Simulation summary

We ran PBEsol+DMFT on monoclinic Se₃V₂ in C2/m and found that its largest long-lived d-shell local moment in the paramagnetic state is 0.277 μB, its maximum short-time (τ = 0) d-shell moment is 1.875 μB and its quasiparticle mass enhancement is 1.387.
When orthorhombic B₄La₂Rh₅ in Fmmm is calculated with PBEsol+DMFT, the largest long-lived d-shell local moment in the paramagnetic state is 0.070 μB, the maximum short-time (τ = 0) d-shell moment is 1.257 μB and the quasiparticle mass enhancement is 1.050.
When a neutral O vacancy (V(O)) (site 3 of 3) in monoclinic Fe₂O₇P₂ in C2/m (33-site supercell) is calculated with PBEsol+DMFT, the largest long-lived d-shell local moment in the paramagnetic state is 3.869 μB and the maximum short-time (τ = 0) d-shell moment is 3.887 μB.
We ran PBEsol+DMFT on the (010) surface of Nb2Co3Cu in Ama2 (4.1 Å film) and found that its largest long-lived d-shell local moment in the paramagnetic state is 0.966 μB, its maximum short-time (τ = 0) d-shell moment is 1.777 μB and its quasiparticle mass enhancement is 2.020.
When hexagonal BLiMnO₃ is calculated with PBEsol+DMFT (remark: not the ground state), the largest long-lived d-shell local moment in the paramagnetic state is 4.847 μB and the maximum short-time (τ = 0) d-shell moment is 4.862 μB.
We ran PBEsol+DMFT on a (100) film of CuBiO3 (about 10 Å thick (on the ordered crystal's own axes), with P for the outermost Bi) and found that its largest long-lived d-shell local moment in the paramagnetic state is 0.792 μB and its maximum short-time (τ = 0) d-shell moment is 0.930 μB.
We ran PBEsol+DMFT on neutral antisite Hf on the Fe sublattice (Hf(Fe)) in cubic CuFeHf₂ in Fm3̄m (32-site supercell) and found that its largest long-lived d-shell local moment in the paramagnetic state is 0.470 μB and its maximum short-time (τ = 0) d-shell moment is 1.748 μB.
We ran PBEsol+DMFT on a Ta dopant on a Mo site (Ta(Mo)) in trigonal MoTe₈V₂W in P3m1 (1 of 4 replaced) and found that its largest long-lived d-shell local moment in the paramagnetic state is 0.801 μB and its maximum short-time (τ = 0) d-shell moment is 2.018 μB.